Simulation summary

crystal & space group & method & result \\
\hline
Ni8RhIr2 & C2/m & DFT-r2SCAN & ρλ along the worst axis 10.8 ×10⁻¹⁶ Ω m²; current spin polarisation P 13 % \\
La2MgCu2 & P4/mbm & DFT-r2SCAN & ρλ along the worst axis 16.9 ×10⁻¹⁶ Ω m² \\
Ti2MnSi3 & P63/mmc & DFT-r2SCAN & ρλ along the worst axis 28.0 ×10⁻¹⁶ Ω m² \\
SrIrGe2 & Cmcm & DFT-r2SCAN & ρλ along the worst axis 26.9 ×10⁻¹⁶ Ω m² \\
Ag3Au12In & P-6m2 & DFT-r2SCAN & ρλ along the worst axis 12.0 ×10⁻¹⁶ Ω m² \\
Ba8NiCu2 & C2/m & r2SCAN+rVV10 & ρλ along the worst axis 63.7 ×10⁻¹⁶ Ω m²; current spin polarisation P -21 % \\
Sc4PdInGa2 & R-3m & DFT-r2SCAN & ρλ along the worst axis 19.0 ×10⁻¹⁶ Ω m² \\
Sc2RuPt3Si4 & P-4m2 & DFT-r2SCAN & ρλ along the worst axis 46.0 ×10⁻¹⁶ Ω m² \\